{"formula": "BiBeO(PO4)", "sg": "P21/c, monoclinic", "case": "(1 0 -2)-oriented surface", "xc": "r2SCAN", "surface energy [J/m²]": 0.40}
{"formula": "CuAlSi2P4(1 0 0) slab", "sg": "I-4, tetragonal", "xc": "r2SCAN+rVV10", "surface energy [J/m²]": 1.47}
{"formula": "ZnPd3F8(0 0 1) slab", "sg": "Cmmm, orthorhombic", "xc": "r2SCAN+rVV10", "remark": "may be polar", "surface energy [J/m²]": 0.98}
{"formula": "orthorhombic Ag2CrO4(1 0 1) slab", "case": "ISPIN = 1", "xc": "r2SCAN", "surface energy [J/m²]": 0.48}
{"formula": "LaSI(0 0 1) slab", "sg": "Pmmn, orthorhombic", "xc": "r2SCAN+rVV10", "surface energy [J/m²]": 0.09}
{"formula": "Cu2Te(0 0 1) slab", "sg": "C2/m, monoclinic", "xc": "r2SCAN", "surface energy [J/m²]": 0.05}
{"formula": "Sm5Ag2Sb", "sg": "I4/mcm", "case": "(111) surface", "xc": "r2SCAN+rVV10", "surface energy [J/m²]": 1.25}
{"formula": "LiTb4Ni(1 0 0) slab", "sg": "P4/mcc, tetragonal", "xc": "r2SCAN", "surface energy [J/m²]": 0.68}
{"formula": "V2Si2O8(OH)2·H2O(1 1 1) slab", "sg": "P-1, triclinic", "xc": "r2SCAN+U+rVV10", "surface energy [J/m²]": 0.26}
{"formula": "Sr4Ti3GeO12", "sg": "P4/m", "case": "(102) surface", "xc": "r2SCAN", "surface energy [J/m²]": 1.21}
{"formula": "PdPtIn2", "sg": "Cmcm", "case": "(111) surface", "xc": "r2SCAN", "surface energy [J/m²]": 0.90}
{"formula": "chalcopyrite LiGaSe2(1 1 0) slab", "xc": "r2SCAN+rVV10", "surface energy [J/m²]": 0.56}
{"formula": "TaNbWOs(2 1 1) slab", "sg": "F-43m, cubic", "xc": "r2SCAN", "surface energy [J/m²]": 3.34}
{"formula": "Fe7Co2(10-16) slab", "sg": "P-3m1, trigonal", "xc": "r2SCAN", "surface energy [J/m²]": 2.79}
{"formula": "PdAgAu(0 1 3) slab", "sg": "Imm2, orthorhombic", "xc": "r2SCAN", "surface energy [J/m²]": 1.12}
{"formula": "SmBO3", "sg": "Pnma", "case": "(112) surface", "xc": "r2SCAN", "surface energy [J/m²]": 1.01}
{"formula": "CaPd2Ga2", "sg": "P4/nmm", "case": "(104) surface", "xc": "r2SCAN", "surface energy [J/m²]": 1.08}
{"formula": "Tl5Ir3O14", "sg": "R-3m", "case": "(02-21) surface", "xc": "r2SCAN", "surface energy [J/m²]": 1.18}
{"formula": "PdRuIr2Te8(1 0 0) slab", "sg": "P-1, triclinic", "xc": "r2SCAN+rVV10", "surface energy [J/m²]": 0.70}
{"formula": "η-TiNi3(10-11) slab", "sg": "P63/mmc, hexagonal", "case": "ISPIN = 1", "xc": "r2SCAN+rVV10", "surface energy [J/m²]": 3.00}
{"formula": "Pb8Bi9Te9", "sg": "C2/m", "case": "(100) surface", "xc": "rev-vdW-DF2", "surface energy [J/m²]": 0.32}
{"formula": "Fe3AlSi5(0 1 0) slab", "sg": "Cmm2, orthorhombic", "case": "ISPIN = 1", "xc": "r2SCAN", "surface energy [J/m²]": 2.16}
{"formula": "Lu3Ni7B2(10-10) slab", "sg": "P63/mmc, hexagonal", "case": "ISPIN = 1", "xc": "r2SCAN", "surface energy [J/m²]": 1.97}
{"formula": "Ca15Sc(BO3)(SeO3)15(0 1 -1) slab", "sg": "P1, triclinic", "xc": "r2SCAN", "surface energy [J/m²]": 0.48}
{"formula": "BiCu2SbSe2S2(1 0 5) slab", "sg": "Pmn21, orthorhombic", "xc": "r2SCAN+D4", "surface energy [J/m²]": 0.43}
{"formula": "Zr6Pd2Ag(1 0 9) slab", "sg": "I4/mmm, tetragonal", "xc": "r2SCAN", "surface energy [J/m²]": 1.61}
{"formula": "Pd4InAl(1 0 3) slab", "sg": "Pmn21, orthorhombic", "xc": "r2SCAN+rVV10", "surface energy [J/m²]": 1.64}
{"formula": "Cu2Mg13O16(0 0 1) slab", "sg": "C2/m, monoclinic", "xc": "r2SCAN+U+rVV10", "surface energy [J/m²]": 0.41}
{"formula": "MgInAlSiO6(1 1 -1) slab", "sg": "P21, monoclinic", "xc": "r2SCAN", "surface energy [J/m²]": 1.31}
{"formula": "Sr4La5In5Ta2O24(1 -1 0) slab", "sg": "P-1, triclinic", "xc": "r2SCAN", "surface energy [J/m²]": 1.18}
{"formula": "Hf7Ta5N18(01-12) slab", "sg": "P3, trigonal", "xc": "r2SCAN", "surface energy [J/m²]": 1.63}
{"formula": "ZnO2(2 1 0) slab", "sg": "Pnnm, orthorhombic", "xc": "r2SCAN", "surface energy [J/m²]": 1.02}